compound  space group  system  theory  remark  result
rubidium calcium chloride (100)  I4/mcm, #140  thickness t = 7.4 Å  r²SCAN  -  surface energy 0.3 J/m²
GaAl3B2As6  P3m1, #156  Se on the As site (site 3 of 6), sublattice concentration 1/24  r²SCAN  doubtful  substitution energy 0.2 eV
PtAu5Ag4  P4/mmm, #123  Ni on the Ag site (site 1 of 2), sublattice concentration 1/16  r²SCAN  -  electronic density of states near the Fermi level (within about 0.4 eV) 0.391 states/eV per atom
Dy2IrRu3Si4  C222, #21  -  PET-OMat-S (machine-learned potential)  -  formation energy -1.0 eV/atom
LiBaBiI3Cl3  P1, #1  -  r²SCAN  -  elastic Debye temperature θ_D 130.5 K
Rb2VCl3F (100)  Immm, #71  thickness t = 4.2 Å  r2SCAN+D3(BJ)-ATM  not the ground state  surface energy 0.4 J/m²
Ge3N4  P31c  Li substituting for Ge (site 1 of 2), 1 in 12  r2SCAN+rVV10  doubtful: it includes the strain energy of another functional's geometry  substitution energy 5.1 eV
TaNb3N4  Amm2, #38  neutral Nb monovacancy (site 3 of 3), supercell size: 24 atoms, reference: pure elements  rev-vdW-DF2  doubtful: it includes the strain energy of another functional's geometry  defect formation enthalpy ΔH_f 3.5 eV
YTi2Co3  P4/mmm, #123  -  SOGGA  -  electronic density of states near the Fermi level (within about 0.4 eV) 0.855 states/eV per atom
trirutile-type nickel antimonate (100)  -  thickness t = 4.7 Å  HSE06  -  E_vac − E_CBM 5.9 eV
TaNb6  I4/mmm, #139  neutral antisite Ta on the Nb sublattice (site 2 of 3), 35-atom host supercell  r²SCAN  -  average nearest-neighbor outward relaxation at the defect site 0.009 angstrom; maximum displacement of a host atom from its unrelaxed position 0.023 angstrom
Y5Te  P4/mmm, #123  P on the Te site, sublattice concentration 1/4  r2SCAN+D3(BJ)-ATM  -  electronic density of states near the Fermi level (within about 0.4 eV) 1.292 states/eV per atom
Mg3WN3 (001)  Cmcm, #63  thickness t = 8.9 Å  vdW-DF3-opt2  -  electronic density of states near the Fermi level (within about 0.2 eV) 0.267 states/eV per atom
UPtAl  P-62m  neutral Pt vacancy (next to 6 Al and 3 U), 27-atom cell  r²SCAN  -  electronic density of states near the Fermi level (within about 0.4 eV) 1.011 states/eV per atom; spin polarisation in the vicinity of the Fermi level 47.09 %; total magnetic moment per cell 21.64 Bohr magnetons; largest atomic spin magnetic moment 2.323 Bohr magnetons
InGa7As3Sb5  Pm, #6  -  r²SCAN  -  a-axis length 6.981 angstrom; cell parameter along the b axis 4.236 angstrom; lattice parameter c 14.73 angstrom
Co2Pt2Cu (010)  Imm2, #44  thickness t = 7.2 Å  r²SCAN  -  average nearest-neighbor distance ⟨d_NN⟩ 2.469 angstrom; vertical distance between the film's topmost and bottommost nuclei 5.694 angstrom; shortest interatomic distance d_min 2.414 angstrom
In5AlAsSb5  Cm, #8  neutral antisite In on the Sb sublattice (site 4 of 5), 36-atom host supercell  r²SCAN  -  average nearest-neighbor outward relaxation at the defect site -0.028 angstrom; maximum displacement of a host atom from its unrelaxed position 0.138 angstrom
Sr4CaAl9  R-3m  neutral Ca-on-Sr antisite (14-fold site), 28-atom cell  HSE06  -  electronic density of states near the Fermi level (within about 0.4 eV) 0.365 states/eV per atom
NbSi4C5  I-4m2  Ge substituting for C (site 2 of 3), 1 in 25  HSE06  doubtful: it includes the strain energy of another functional's geometry  substitution energy 3.8 eV
Ta2Nb4As3P3  Imm2, #44  -  PBEsol  -  electronic density of states near the Fermi level (within about 0.4 eV) 0.234 states/eV per atom
ScPdAg  Cmcm, #63  -  MS-B86bl  -  calculated energy gap 0.0 eV
Rh2Pt  Pnma, #62  neutral antisite Rh on the Pt sublattice, 24-atom host supercell  PBEsol  -  electronic density of states near the Fermi level (within about 0.4 eV) 1.520 states/eV per atom
ZnGaBi  F-43m, #216  neutral antisite Zn on the Bi sublattice, 24-atom host supercell  optB88-vdW  -  calculated HOMO-LUMO energy gap ΔE_HL 0.000 eV
HgGeSe (110)  Pmn2_1, #31  thickness t = 13.3 Å  LDA  -  E_vac − E_CBM 4.7 eV
Mg2Th  Fd-3m, #227  La on the Th site, sublattice concentration 1/8  HSE06  -  substitution energy -0.3 eV
Sr2In2O5 (100)  C2/m, #12  thickness t = 4.8 Å  r²SCAN  -  surface energy 0.7 J/m²
Mg3Zn3S4Te2  P3m1, #156  -  r²SCAN  -  a-axis length 4.061 angstrom; lattice parameter c 20.30 angstrom
CsScS2 (11-20)  R3m, #160  thickness t = 5.7 Å  r²SCAN  -  valence band maximum below the vacuum level 4.0 eV
In2CS  P-4m2  -  r²SCAN  -  volume 21 Å³ per atom
Sr2Cu2ZnO2S2  I4/mmm  (100) surface, 6.0 Å film  PBEsol  -  E_vac − E_CBM 3.4 eV
Ag8Sn (001)  I4/mmm, #139  thickness t = 4.1 Å  PET-OMat-S (machine-learned potential)  -  surface energy 0.8 J/m²
Pt10PbGeP2  I4/mmm, #139  -  BLYP  -  electronic density of states near the Fermi level (within about 0.4 eV) 0.407 states/eV per atom